Calculated properties

1. In-Zn-O in the amorphous phase (In:Zn at. ratio 1:2), Zn atom (bonded to 4 O; 2.52 Å from the defect) at interstitial H (charge -1; as a hydroxyl; nearest metals Zn at 2.4 Å, Zn at 2.5 Å, In at 2.6 Å, In at 2.6 Å and In at 2.8 Å): HSE06 on r²SCAN geometries (remark: such values missed their lab check; a learned potential made the glass; it may ionize in a larger cell; metals trap two of the electrons, and in HSE06 such forms are almost never as stable as charge +1; includes a lasting rearrangement of the glass; the sign means little, as η is near 1) zinc-67 quadrupolar coupling C_Q 13.2 MHz
2. H$_{2}$ on Rh(111) with 6.0 preadsorbed I atoms per nm², 1.01 nm² surface supercell: optB88-vdW//rev-vdW-DF2 (remark: the same calculation in rev-vdW-DF2 missed its lab check on clean surfaces) energy of adsorption (negative = exothermic) -0.20 eV
3. tetragonal Ru$_{2}$Al$_{3}$ (I4/mmm, #139), oxygen interstitial migration, slowest axis ∥ [001]: PBEsol + harmonic transition-state theory on rescaled r²SCAN geometries and vibrations (remark: not checked against measurements) base-10 logarithm of the diffusivity D (m²/s) at 100 °C -36.4, base-10 logarithm of the diffusivity D (m²/s) at 400 °C -22.8, base-10 logarithm of the diffusivity D (m²/s) at 800 °C -16.5, activation energy for diffusion from the Arrhenius slope at 400 °C 2.25 eV, log10 of the diffusion pre-exponential factor D$_{0}$ (m²/s) at 400 °C -5.9
4. tetragonal Nb$_{4}$N$_{3}$ (I4/mmm, #139), tungsten incorporated on the niobium sublattice ($\mathrm{W_{Nb}}$), lowest-energy inequivalent site: DFT-r2SCAN net Bader charge of tungsten 0.91 e, local magnetic moment on W 0.0 Bohr magnetons, defect relaxation volume -2.1 Å^3, shortest W-N interatomic distance 2.11 Å
5. the gas-phase reaction SbH2(OiPr) → SbH2(OH) + propene: CCSD(T)//PBE0-D3(BJ) (remark: not checked against measurements) enthalpy of activation, ΔH‡, at T = 298 K for one step 251.4 kJ/mol
6. bcc Mo(110) / 3.5 O atoms per nm² / bcc W(110) junction, lowest layer listed first, strain within 0.3%, close-packed rows parallel: DFT-r2SCAN (remark: an idealized interface) Bader charge per area on the O (positive = electron loss) -4.2 e/nm²
7. C$_{2}$F$_{3}$ + Br⁻ channel of DEA to gaseous C$_{2}$F$_{3}$Br, parent molecule: bromotrifluoroethylene: PBE0-D3(BJ)//ωB97X-D3(BJ) (remark: not checked against measurements) 0 K thermochemical limit for the reaction 0.21 eV
8. otherwise H-covered Si0.5Ge0.5(001)-2×1, reaction SiH2Cl2(g) → SiH2Cl* + Cl* (dissociative adsorption) at the two atoms of one dimer (bare Si and bare Si), 2.46 nm² cell: r²SCAN+rVV10 (remark: one random arrangement of the alloy) d(Si-Si) of the new bond, product 2.33 Å, bond distance of the new Cl-Si bond in the product state 2.08 Å
9. β-Ga2O3 (C2/m), Sn on Ga's site next to a vacancy of Ga, in its lowest form at each charge: DFT-HSE06 (remark: not checked against measurements) P$_{min}$ (q = -2, E$_{F}$ at VBM), lowest principal value of the elastic dipole tensor P$_{ij}$ (P > 0 for expansion) -1.2 eV, elastic dipole tensor, middle principal component, q = -2, E$_{F}$ at VBM, positive if the defect expands the lattice 9.3 eV, P$_{max}$(q = -2, E$_{F}$ = E$_{VBM}$), largest eigenvalue of the elastic dipole tensor (positive = expansion) 17.4 eV
10. amorphous In-Ga oxide (In:Ga = 3:1), O atom (bonded to 4 In at 2.08 to 2.65 Å), defect-free, quenched sample 1: DFT-r2SCAN (remark: such values missed their lab check; a learned potential made the glass) oxygen-17 quadrupolar coupling C_Q 2.86 MHz, quadrupolar asymmetry parameter η$_{Q}$ 0.89
11. Si–O bond cleavage in Si(OH)$_{3}$-OSiF$_{3}$ (a cluster model of SiO$_{2}$) by OH⁻ in aqueous solution, 3 extra explicit H2O, [etchant] = 1 M, associative pathway: ωB97M-V/SMD//B3LYP-D4 (remark: this method missed its lab check) gas-phase electronic term ΔE‡_gas of the Gibbs energy of activation at 25 °C 49.7 kJ/mol, ΔΔG‡_solv (continuum model, 25 °C) 1.3 kJ/mol, zero-point energy contribution to the Gibbs free energy of activation at 25 °C -4.0 kJ/mol, thermal enthalpy contribution to the Gibbs free energy of activation at 25 °C -4.5 kJ/mol, ΔG‡ − ΔH‡ at 25 °C (entropic term, −TΔS‡) 9.9 kJ/mol
12. Cl substituting for Ni at the Σ5 (210)[001] symmetric tilt grain boundary in fluorite NiSi$_{2}$, one impurity atom per 1.30 nm²: DFT-r2SCAN (remark: not checked against measurements; a lower, rearranged form isn't counted; the cut leaves faces that lie above the crystal's plain ones) Rice-Wang change in work of separation per solute atom, solute left in its as-cleaved position (negative if embrittling) -2.82 eV, ΔW$_{sep}$ per unit area, no solute redistribution after cleavage -0.35 J m⁻², surface binding energy of the solute with respect to a substitutional site in bulk NiSi$_{2}$, solute left in place on cleavage, negative for binding -6.40 eV
13. an O vacancy near the interface of SiO2 on Si0.5Ge0.5(001) strained to Si, 0.7 Å into the amorphous SiO2 from interface 2, at a site bonded to 2 Si: TASK (remark: one site in one model; one charge is only metastable; the same calculation in HSE06 missed its lab check) trap energy E$_{T}$ − E$_{V}$ for the +2/+1 transition, with respect to the Si$_{0.5}$Ge$_{0.5}$ valence band -0.78 eV, trap energy E$_{T}$ − E$_{V}$ for the +2/0 transition, with respect to the Si$_{0.5}$Ge$_{0.5}$ valence band -1.69 eV, trap energy E$_{T}$ − E$_{V}$ for the +1/0 transition, with respect to the Si$_{0.5}$Ge$_{0.5}$ valence band -2.60 eV
14. monoclinic InGaZnO$_{4}$ (P2/m, #10), tin incorporated on the gallium sublattice adjacent to a missing gallium atom ($\mathrm{Sn_{Ga}}$–$\mathrm{v_{Ga}}$), Ga and Zn ordered in rows, charge -1, spin 1/2, about C1 symmetry, nucleus: Zn with 4 O at 1.91 to 1.98 Å, 2.3 Å from the atom with the most spin: PBEsol on HSE06 geometries (remark: this charge is never the stable one) ⁶⁷Zn quadrupolar coupling constant C$_{Q}$ -10.5 MHz, Voronoi spin population of the atom 0.043 electrons
15. HfZrO4 (Cmmm), N on O's site, on the 4g site with 1 Hf + 2 Zr neighbours at a mean 2.10 Å: DD-RSH-CAM (remark: this method missed its lab check on levels) free-to-bound emission linewidth at 300 K (electron capture in charge state 0) 0.74 eV
16. dissociative electron ionisation of an isolated Fe(C$_{4}$H$_{6}$)(CO) molecule into Fe(C$_{4}$H$_{6}$)⁺, neutral CO and 2 outgoing electrons, ligand: butadiene: ωB97M-V//ωB97X-D3(BJ) (remark: not checked against measurements; far from the other functionals; spin-contaminated) 0 K thermochemical limit for the reaction 7.74 eV
17. tetragonal Mo$_{2}$N (I4$_{1}$/amd, #141), freestanding (100) thin film (t = 0.43 nm), 2-atomic-layer-thick film: RPBE on rescaled r²SCAN geometries (remark: this method missed its lab check on elements' work functions) Φ 3.92 eV
18. proton-coupled electron transfer [Ru(OH)$_{2}$(H$_{2}$O)$_{4}$]⁺ + e⁻ + H⁺ → [Ru(OH)(H$_{2}$O)$_{5}$]⁺ in water: LC-ωPBE-D3(BJ)/SMD//B3LYP-D4 with no outer waters (remark: the same calculation in ωB97M-V/SMD missed its lab check; the method's mean absolute error on like measurements is 0.44 V) standard reduction potential E° versus the standard hydrogen electrode -0.03 V
19. gaseous Ga(allyl)3⁻, doublet, anion of: tris(allyl)gallium: ωB97X-D3(BJ) shortest center-to-ligand Ga-C distance 2.052 Å, longest Ga(center)–C(ligand) distance 3.863 Å, smallest allyl-Ga-allyl angle 84 degrees, largest allyl-Ga-allyl angle 114 degrees
20. Al-substituting Co at the [001] symmetric tilt Σ5 (310) grain boundary in CsCl-type RuAl, one impurity atom per 0.84 nm²: DFT-r2SCAN (remark: not checked against measurements; the host has moments that may be an artifact) Rice-Wang change in work of separation per solute atom, solute left in its as-cleaved position (negative if embrittling) 0.38 eV, ΔW$_{sep}$ per unit area, no solute redistribution after cleavage 0.07 J m⁻², surface binding energy of the solute with respect to a substitutional site in bulk RuAl, solute left in place on cleavage, negative for binding 0.14 eV
21. In-Ga-O in the amorphous phase (In:Ga at. ratio 1:5), Ga atom (bonded to 4 O at 1.79 to 1.90 Å), pristine, quenched model 1: LAK on r²SCAN geometries (remark: such values missed their lab check; a learned potential made the glass) ⁷¹Ga quadrupole coupling constant (C_Q) -22.8 MHz
22. isolated neutral Co–Xe atom pair, positive sign corresponds to δ+ on Xe, lowest electronic state obtained: scalar-relativistic r²SCAN dipole moment μ at an interatomic distance of 2.2 Å 3.23 D, dipole moment μ at an interatomic distance of 2.4 Å 2.99 D, dipole moment μ at an interatomic distance of 2.6 Å 2.66 D, dipole moment μ at an interatomic distance of 2.8 Å 2.27 D
23. hexagonal MgNi$_{3}$B$_{2}$ (P6$_{4}$22, #181), DFT-r2SCAN optimised crystal structure: PBEsol + Boltzmann transport with a constant mean free path (remark: the same calculation in r2SCAN missed its lab check; so anisotropic that a polycrystal's value can lie far from the mean) apparent carrier concentration from the magnitude of the mean Hall coefficient at 295 K 0.472 ×10²² cm⁻³, Hall mobility at 295 K divided by the mean free path in nm 3.36 cm² V⁻¹ s⁻¹
24. gaseous Fe(dmbd)(CO)2, name: dicarbonyl(2,3-dimethylbutadiene)iron: B2GP-PLYP-D3(BJ)//ωB97X-D3(BJ) (remark: a ground state's spin is unsure; spin-contaminated) singlet–triplet splitting ΔE$_{ST}$ (singlet minus triplet, no ZPE) -0.96 eV
25. gaseous AlH(NCO)⁺, singlet, cation of: hydrido(isocyanato)aluminium: ωB97X-D3(BJ) distance between Al and H 1.540 Å, distance between Al and N 1.676 Å, angle H-Al-N 180 °
26. Co/Si-terminated CoSi$_{2}$(110) with adsorbed SiCl$_{2}$CH$_{2}$CHCH$_{2}$: optB88-vdW//rev-vdW-DF2 (remark: the same calculation in rev-vdW-DF2 missed its lab check) reaction energy of formation from gaseous CH$_{4}$, SiH$_{4}$, HCl and H$_{2}$ -0.94 eV
27. the Rh2Si-terminated MnP-type RhSi(101) / 7 atomic planes of N-terminated rock-salt TiN(111) / Rh2Si-terminated MnP-type RhSi(101) junction, listed from the bottom up, matched at 4:14:4 surface cells, strained by up to 3.8%, each crystal's close-packed rows turned from the last one's by 8° then 8°, the two leads aligned: DFT-r2SCAN (remark: an idealized interface; a lower structure may exist) RhSi/TiN interfacial spacing (RhSi underneath) 1.82 Å, smallest silicon-nitrogen distance between the lower RhSi and the TiN 1.73 Å, smallest silicon-titanium distance between the lower RhSi and the TiN 2.73 Å, smallest rhodium-nitrogen distance between the lower RhSi and the TiN 1.97 Å, smallest rhodium-titanium distance between the lower RhSi and the TiN 2.90 Å
28. gaseous Ti(iPr)(OMe)3, name: isopropyltrimethoxotitanium: binary-encounter-Bethe (BEB) theory on Hartree-Fock orbitals with an ωB97M-V threshold (remark: not checked against measurements; Hartree-Fock's electronic state may differ from DFT's) Maxwellian-averaged ionization rate coefficient at an electron temperature of 2 eV 5.2e-16 m³/s, Maxwellian-averaged ionization rate coefficient at an electron temperature of 3 eV 4e-15 m³/s, Maxwellian-averaged ionization rate coefficient at an electron temperature of 5 eV 2.7e-14 m³/s, Maxwellian-averaged ionization rate coefficient at an electron temperature of 10 eV 1.5e-13 m³/s
29. alpha-quartz SiO2 (P3221), F on O's site next to interstitial H, in its lowest form at each charge: DFT-HSE06 (remark: the pair may not be bound; not checked against measurements) gradient of formation energy against tensile biaxial strain, (001) plane, charge -2, p-type limit (E$_{F}$ at VBM) -52 meV/%, rate of change of the formation energy with uniaxial-stress tensile strain along [100], q = -2, Fermi energy at the valence band edge, lowest value over orientations -32 meV/%, maximum strain derivative of the defect formation energy over orientations, uniaxial tension along [100], charge state -2, Fermi level at the VBM -21 meV/%
30. amorphous HfO2 with 6.7 OH per nm², reaction [C5H7O2]* + HfCp2Me2 → Me* + [C5H7O2]Hf(C5H5)2Me* (HfCp2Me2 = bis(cyclopentadienyl)dimethylhafnium) at a full inhibitor layer of acetylacetone (enol) (bound by Hacac + OH* → C5H7O2* + H2O; 3.3 per nm²), less one molecule per cell,, 1.19 nm² cell, gas at 10 Pa: transition-state theory on HSE06-D3(BJ)//r²SCAN+rVV10 (remark: not checked against measurements; a product has no bond to the surface, and might desorb; an unconfirmed saddle; one patch of a glass that a learned potential made; with estimated vibrations) log10 k$_{r}$ (reverse reaction, k$_{r}$ in s⁻¹) at 250 °C 3.8
31. gaseous RuI4, name: ruthenium tetraiodide: PBE0-D3(BJ)//ωB97X-D3(BJ) S–T gap E$_{triplet}$ − E$_{singlet}$ (without ZPVE) 0.25 eV, E$_{elec}$(quintet) − E$_{elec}$(singlet) 0.23 eV
32. clean Co(0001) single-crystal surface, ordered monolayer of the alcohol C4H10O (R-OH → RO* + ½ H2, R = butyl), surface density 5.44 molecules per nm², 2 in each cell: optB88-vdW on rev-vdW-DF2 geometries (remark: not checked against measurements; noisy by about 0.05 eV) WF of the uncoated surface 5.22 eV